compound; space group; method; remark; mixing enthalpy with respect to P-3m1 NiAuIn2 and P-3m1 NiAgIn2 [meV atom⁻¹]
intermetallic Ni3AgAu2In6; R-3; optB86b-vdW; doubtful: it includes the strain energy of another functional's geometry; 0.620